According to HSE06, CuGaTeS [Cc] has a theoretical least direct gap of 1.65 eV, a theoretical band gap with spin-orbit coupling of 1.57 eV, a density of 5.30 g/cm³ and an energy above competing phases of 39 meV/atom.

At the HSE06 level, NbTiBiO₆ [P1] shows an electronic permittivity of 5.01, a lowest optical vibration at Γ of 64 cm⁻¹ and a highest vibration at Γ, with the longitudinal shift of 874 cm⁻¹.

At the r2SCAN level, the (314) Al₂Ni surface [I4/mmm] (without spin polarization) shows a surface energy of 1.80 J/m2.

According to r2SCAN+rVV10, GaBe₂LiSe₄ [I-42m] has a change of the mean refractive index with pressure of 3.16 10⁻³ per GPa, a largest stress-optic coefficient of 15.15 per TPa, a largest acousto-optic figure of merit for longitudinal sound of 3.44 10⁻¹⁵ s³/kg and a largest Brillouin figure n⁷p²/ρv of 94.0 10⁻⁹ m² s/kg.

At the r2SCAN level, LiSb₂Te₄ [R-3m] shows a spin polarisation of the current, negative for the minority spin of 0.00 %, a lowest plasma frequency of any direction of 2.84 eV, a highest plasma frequency of any direction of 3.43 eV, a resistivity times mean free path of 26.8 10⁻¹⁶ Ω m², a resistivity times mean free path, along the best axis of 24.4 10⁻¹⁶ Ω m² and a resistivity times mean free path, along the worst axis of 33.3 10⁻¹⁶ Ω m².

At the r2SCAN level, shandite Sn₂Ni₃S₂ shows a net moment of 0.00 μB/atom.

According to Boltzmann equation in PBEsol, Gd3SbO3 [C2/m] (temperature: 300) has a mean width of the phonons, as a share of their frequency, at 300 K by the Boltzmann equation in PBEsol of 2.64 % and a share of the lattice thermal conductivity that is tunnelling between modes at 300 K by the Boltzmann equation in PBEsol of 6.51 %.

According to phonons alone in PBEsol, with the spins held in order, at 300 K, IrFe₅Si₂ [P-4m2] has a phonon-limited mean free path of electrons at 300 K of 14.7 nm and a phonon-limited resistivity at 300 K of 15.48 μΩ cm.

At the r2SCAN+rVV10 level, the (103) HgTeSe₂ surface [P4₂/ncm] shows a surface energy of 0.23 J/m2.

According to r2SCAN, MnTa₈ [I4/mmm] has a ratio of the second-greatest to the greatest of the three principal plasma energies of 0.66, a share of sunlight that a flat surface absorbs of 35 %, a transmittance of daylight through a film 10 nm thick of 22 %, a plasmonic quality −ε1/ε2 at 250 nm of 0.00, a reflectance at 250 nm of 45 % and a contrast of the reflectance between polarisations at 250 nm of 2 points.

At the r2SCAN level, the (023) ZnTi₄N₂ surface [Cmcm] shows a work function of 3.63 eV.

According to r2SCAN, AlMg₂AgTe₄ [I-42m] has a lattice thermal conductivity along a at 300 K by the Boltzmann equation in r2SCAN of 2.85 W/(m K), a lattice thermal conductivity along b at 300 K by the Boltzmann equation in r2SCAN of 2.85 W/(m K), a lattice thermal conductivity along c at 300 K by the Boltzmann equation in r2SCAN of 2.90 W/(m K), a free path beyond which half of the heat is carried at 300 K by the Boltzmann equation in r2SCAN of 106.6 nm, a mean lattice thermal conductivity with one isotope of each element at 300 K by the Boltzmann equation in r2SCAN of 2.90 W/(m K) and a share of the heat-carrying phonons' scattering that is by four-phonon collisions at 300 K by the Boltzmann equation in r2SCAN of 23.0 %.

According to HSE06, MoErO₄Br [P-1] (remark: 4f levels left out) has a theoretical band gap of 3.16 eV.

At the HSE06 level, MgY₂Te₄ [Fd-3m] shows a theoretical least direct gap of 1.30 eV.

At the r2SCAN level, AlZr₃O [Pm-3m] shows a shear modulus of 5 GPa and a Young's modulus of 16 GPa.

At the r2SCAN+U level, AgTiF6 [P-1] shows a density of 4.03 g/cm³ and an energy above competing phases of -7 meV/atom.

According to isotropic Eliashberg theory in PBEsol, AgCu₄Zr [F-43m] has a superconducting temperature by isotropic Eliashberg theory of 1.0 K.

At the r2SCAN level, AlIn₂N₃ [Cm] (temperature: 300) shows a lattice thermal conductivity along c at 300 K by the Boltzmann equation in r2SCAN of 42.29 W/(m K).

At the r2SCAN level, Co₄FePr [P-6m2] (remark: 4f moments left out) shows a largest atomic moment of 2.91 μB, a magnetisation of 1.20 T, a size of the spin polarisation at Fermi level of 54 % and a lead of parallel spins over the best other order of 73 meV per magnetic atom.

According to r2SCAN, for the best-conducting or the mean polarisation, Bi₄Ti₄Hf [I4/m] (remark: above a zero of ε1 at 1.50 eV that is too damped to count) has an energy of the lowest plasmon for the best-conducting or the mean polarisation of 16.25 eV.

According to r2SCAN, Zr4Co4Ge7 [I4/mmm] has a volume of 15.1 Å³/atom.

At the r2SCAN level, Mo₃Nb [Immm] shows an energy of formation of -0.09 eV/atom.

According to r2SCAN+D4, a (101) slab of silicon monoselenide (SiSe) [Pnma] has an ionization energy of 4.32 eV.

According to r2SCAN, WSn₃O₆ [P1] (remark: without LO-TO splitting) has a top optical phonon of 980 cm-1.

According to r2SCAN, Ag₂CaS₂ [P-3m1] has a shear modulus of 29 GPa and a Young's modulus of 76 GPa.

According to r2SCAN+rVV10, Ga₃CuAs₂Se₂ [P-4m2] has a lattice thermal conductivity in its best direction at 300 K by the Boltzmann equation in r2SCAN of 13.01 W/(m K).

At the r2SCAN level, the (104) Ir₂LaGe₂ surface [P4/nmm] shows a surface energy of 1.45 J/m2.

According to G0W0@r2SCAN, TiHf₂O₆ [P4₂/mnm] has a theoretical least direct gap by G0W0, before the exciton of 4.71 eV.

At the r2SCAN level, the (010) surface of BaSrZr2O6 [Cmmm] shows a surface energy of 1.41 J/m2.

According to r2SCAN, AuRb₂I₄ [Pbam] has a density of 4.54 g/cm³, an energy above competing phases of 46 meV/atom and a cohesive energy of 2.43 eV/atom.

At the r2SCAN level, the (001) CuYSi₂ surface [Cmcm] shows a work function of 3.97 eV.

According to r2SCAN, LiLuO2 [I41/amd] has a shear modulus of 66 GPa and a Young's modulus of 164 GPa.